First-principles data

DD-PBE0 on HSE06 geometries predicts that the As-vacancy pair (AsGa–VGa) in gallium monoarsenide (GaAs) (charge -2, spin 1/2, about Cs symmetry, nucleus: As with 3 Ga at 2.43 to 2.44 Å, 7.84 Å from the atom with the most spin) (remark: rough, as it's sensitive to the k-mesh) has a C_Q(⁷⁵As) of -30.7 MHz.